When HfFeIr<sub>4</sub>Zn<sub>2</sub> in #123 is calculated with r2SCAN meta-GGA, the average Bader charge of Hf is 1.84 e, the average Bader charge of Fe is 0.87 e, the average Bader charge of Ir is -0.94 e and the average Bader charge of Zn is 0.53 e.

We ran r2SCAN meta-GGA on Ag<sub>3</sub>Al<sub>2</sub>F<sub>9</sub> in #167 and found that its electron effective mass in the ab plane is 0.50 mₑ and its electron effective mass along c is 0.53 mₑ.

We ran r2SCAN meta-GGA on YCu<sub>3</sub>Al<sub>2</sub> in #191 and found that its spectral position of the reflectivity minimum is 510 nm and its reflectance R(λ<sub>dip</sub>) is 36 %.

We ran r2SCAN meta-GGA on Ca<sub>3</sub>Zn<sub>8</sub>Ga in #160 and found that its absorption cross section per unit volume of a small sphere in water from 400 to 700 nm is 10 μm²/μm³ and its absorption cross section per unit volume of a small sphere in water from 700 to 1350 nm is 2.5 μm²/μm³.

When Sr<sub>4</sub>GeSe<sub>5</sub> in #79 is calculated with r2SCAN+rVV10, the electron effective mass in the ab plane is 0.44 mₑ and the electron effective mass along c is 0.46 mₑ.

When InHCl4 in C2/c is calculated with r2SCAN+rVV10, the H–Cl nearest-neighbor distance is 1.56 Å and the In–Cl nearest-neighbor distance is 2.51 Å.

We ran r2SCAN+rVV10 on CaI2·2H2O in C2/m and found that its VB1–VB2 splitting is 0.20 eV.

We ran r2SCAN meta-GGA on Nb<sub>2</sub>Mn<sub>3</sub>Co in #194 and found that its average Bader charge of Nb is 0.72 e, its average Bader charge of Mn is -0.21 e and its average Bader charge of Co is -0.82 e.

We ran r2SCAN shifted to the HSE06 gap on Ba<sub>2</sub>(BO<sub>3</sub>)Cl in #164 and found that its absorption threshold for vertical transitions at α = 1 μm⁻¹ is 5.72 eV, its calculated E<sub>onset</sub> − E<sub>g</sub> is 0.89 eV, its absorption threshold for vertical transitions at α = 10 μm⁻¹ is 7.06 eV, its optical absorption coefficient for vertical transitions at a wavelength of 589 nm is 0.00 per μm and its limiting efficiency of a 0.5-micrometre-thick solar cell based on the direct absorption spectrum is 0.0 %.

When CuAl<sub>3</sub>As<sub>2</sub>Se<sub>2</sub> in #115 is calculated with r2SCAN meta-GGA, the formation energy relative to the convex hull is 10 meV atom⁻¹, the E<sub>coh</sub> is 3.86 eV atom⁻¹ and the density is 4.22 g/cm3.

When ordered Rb<sub>0.5</sub>K<sub>1.5</sub>AgSb in #6 is calculated with r2SCAN+rVV10, the per-atom electron population of the occupied Rb(4p) states is 6.0, the mean energy of the filled rubidium 4p states measured from the valence band edge is -11.79 eV, the per-atom electron population of the occupied K(3p) states is 6.0, the mean energy of the filled potassium 3p states measured from the valence band edge is -14.59 eV, the per-atom electron population of the occupied Ag(4d) states is 9.9 and the mean energy of the filled silver 4d states measured from the valence band edge is -3.90 eV.

We ran r2SCAN+U+rVV10 on K2NaCu2Cl6 in C2/m and found that its charge-current spin polarization P<sub>j</sub> is -100 %.

When BaMoO4Cl in C2/m is calculated with r2SCAN+rVV10 shifted to the HSE06 gap, the absorption threshold for vertical transitions at α = 1 μm⁻¹ is 4.27 eV, the calculated E<sub>onset</sub> − E<sub>g</sub> is 0.23 eV, the absorption threshold for vertical transitions at α = 10 μm⁻¹ is 6.26 eV, the optical absorption coefficient for vertical transitions at a wavelength of 589 nm is 0.00 per μm and the limiting efficiency of a 0.5-micrometre-thick solar cell based on the direct absorption spectrum is 0.0 %.

We ran r2SCAN+rVV10 on C<sub>14</sub>H<sub>13</sub>N<sub>3</sub>O<sub>2</sub> in #2 and found that its m*<sub>DOS</sub> (electrons) is 9.2 mₑ, its electron effective density of states (Nc) at 300 K is 7e+20 per cm³, its energy separation between the two lowest conduction bands is 0.00 eV, its hole eff. mass is 18 mₑ, its effective hole mass for density of states calculations is 13 mₑ and its 300 K effective density of valence-band states N<sub>V</sub> is 1.2e+21 per cm³.

As measured, CuZn3 (phase not stated) has a formation enthalpy of -30.1 kJ/mol (298 K). We ran r2SCAN meta-GGA on CuZn<sub>3</sub> in #194 and found that its enthalpy of formation is -0.09 eV atom⁻¹.

We ran HSE06 hybrid DFT on Bi<sub>2</sub>O<sub>2</sub>Te (bismuth oxytelluride) in #139 and found that its calculated electronic band gap is 0.30 eV.